Computed values

Within DFT (PBEsol), HfTiBS [#160] (remark: without LO-TO splitting) is found to have a highest-frequency Γ mode without LO–TO splitting of 588 1/cm.
HfCrSi2C4 [#156] (using the HfMoSi2C4 cell parameters) was studied in TPSS, where its maximum site-projected spin moment equals 2.006 μB.